First-principles data

## Ra2NdPtO6 (Fm-3m)
HSE06 hybrid DFT results
remark: 4f levels left out
calculated bandgap Eg for a single spin orientation: 4.17 eV

## monoclinic Sr3CoFe2O9 (C2/m, no. 12)
HSE06 hybrid DFT results
calculated bandgap Eg for a single spin orientation: 1.71 eV

## cubic PbCrO3 (Pm-3m, no. 221)
HSE06 hybrid DFT results
calculated bandgap Eg for a single spin orientation: 3.61 eV

## orthorhombic K2Pu2Cl7 (Cmmm, no. 65)
HSE06 hybrid DFT results
calculated bandgap Eg for a single spin orientation: 5.91 eV